First-principles data

According to optB88-vdW//rev-vdW-DF2, CH3CH2I on (CH3)3CN/Mo(110) at a precoverage of 2.9 (CH3)3CN/nm² (in-plane cell area 1.75 nm²) (remark: the same calculation in rev-vdW-DF2 missed its lab check on clean surfaces) has an E_ad (negative = bound) of -1.04 eV. According to HSE06-D3//r²SCAN+rVV10, RuO4 on hydroxylated α-Al2O3(0001) with 15.3 bridging OH per nm² (coverage 0.73 × 10¹⁴ cm⁻², molecular state) (remark: not checked against measurements; the gap nearly closes, so it's sensitive to the cell and method) has an energy of adsorption, negative when adsorption is favorable of -0.63 eV. According to r²SCAN+rVV10, Hf(OtBu)4 adsorbed on hydroxylated monoclinic ZrO2(-111), with 4.5 bridging OH per nm² (coverage 0.56 × 10¹⁴ cm⁻², molecular state) (remark: not checked against measurements; a bond of the surface opens) has an energy of adsorption, negative when adsorption is favorable of -2.84 eV. According to RPA+rSE@PBEsol//r²SCAN+rVV10, O atom adsorbed on the amorphous HfO2 surface at 6.7 OH/nm² (coverage of 0.84 × 10¹⁴ cm⁻²) (remark: not checked against measurements; one small patch, and a learned potential made the glass; a bond of the surface opens) has an energy of adsorption, negative when adsorption is favorable of -2.49 eV. According to vdW-DF2, aniline adsorbed on bare RuO2(110) (coverage 0.85 × 10¹⁴ cm⁻², molecular state) (remark: the same calculation in r2SCAN+rVV10 missed its lab check) has an energy of adsorption, negative when adsorption is favorable of -2.00 eV. According to r²SCAN+rVV10//rev-vdW-DF2, AlH2(CH3) adsorbate on Al3Ta(110), Al-terminated (remark: the same calculation in rev-vdW-DF2 missed its lab check) has an E_ad (negative = bound) of -2.46 eV and a formation energy referenced to solid Al and gas-phase CH4 and H2 of -0.71 eV. At the ωB97M-V//r²SCAN+rVV10 level, H2S on β-Si3N4(0001) with 6.0 H atoms bonded to surface Si and 6.0 NH groups per nm² (coverage 0.67 × 10¹⁴ cm⁻², molecular state) (remark: not checked against measurements) shows an energy of adsorption, negative when adsorption is favorable of -0.29 eV. At the r²SCAN+rVV10//rev-vdW-DF2 level, SiH2Cl2 adsorbate on Mo5Si3(110), Si-terminated (remark: the same calculation in rev-vdW-DF2 missed its lab check) shows an E_ad (negative = bound) of -1.50 eV and a formation energy E_f with respect to gaseous HCl, SiH4 and H2 of -3.16 eV. According to rev-vdW-DF2, SiMe2(NMe2)2 adsorbed on TiN(111), with a full layer of NH in the places of the next N (coverage 1.08 × 10¹⁴ cm⁻², molecular state) (remark: not checked against measurements; an idealized termination) has an energy of adsorption, negative when adsorption is favorable of -0.55 eV. At the rev-vdW-DF2 level, the BHBr2/W(110) adsorption system (remark: this method missed its lab check; some starts fell apart, so it may be short-lived) shows an E_ad (negative = bound) of -2.82 eV and a formation energy E_f with respect to gaseous HBr, BH3 and H2 of -4.38 eV. At the optB88-vdW level, RuCp2 adsorbed on bare C54-TiSi2(001) (coverage 0.64 × 10¹⁴ cm⁻², molecular state) (remark: not checked against measurements; partly dissociated, with a bond stretched by over 18%; the thin slab distorts; the surface is metastable, as it has a lower form) shows an energy of adsorption, negative when adsorption is favorable of -2.30 eV. According to r²SCAN+rVV10//rev-vdW-DF2, the CH2CHCHCH2/Ru(0001) adsorption system (remark: the same calculation in rev-vdW-DF2 missed its lab check) has an E_ad (negative = bound) of -2.91 eV and a formation energy with CH4(g) and H2(g) as reference states of 2.44 eV. According to rev-vdW-DF2//r²SCAN+rVV10, Ga(NMe2)3 adsorbed on hydroxylated bixbyite In2O3(111), with 3.4 bridging OH per nm² (coverage 0.56 × 10¹⁴ cm⁻², molecular state) (remark: not checked against measurements; counts from the monomer, though the vapour can be largely dimers; a bond of the surface opens) has an energy of adsorption, negative when adsorption is favorable of -2.34 eV. At the ωB97M-V//r²SCAN+rVV10 level, SiCl4 on Si(110) whose top Si atoms each carry one H (coverage 0.80 × 10¹⁴ cm⁻², molecular state) (remark: not checked against measurements) shows an energy of adsorption, negative when adsorption is favorable of -0.37 eV. At the rev-vdW-DF2 level, MgCp2 adsorbed on Ir(111), with a quarter layer of O in fcc hollows (2×2) (coverage 0.98 × 10¹⁴ cm⁻², molecular state) (remark: not checked against measurements; partly dissociated, with a bond stretched by over 18%) shows an energy of adsorption, negative when adsorption is favorable of -2.03 eV. According to ωB97M-V//r²SCAN+rVV10, SiH3(NMe2) adsorbed on Si0.5Ge0.5(100)-(2×1), with one H on each dimer atom (coverage 0.82 × 10¹⁴ cm⁻², molecular state) (remark: not checked against measurements; one random arrangement of the alloy) has an energy of adsorption, negative when adsorption is favorable of -0.47 eV.